With PBEsol on HSE06 geometries, we obtain for the mean line of the regular Y atoms inside the amorphous Y2O3 in a stack of amorphous SiO2 capped with amorphous Y2O3 (remark: one small model of the interface) an atom-to-atom standard deviation σ of the Y 3d chemical shift (initial state) of 0.36 eV.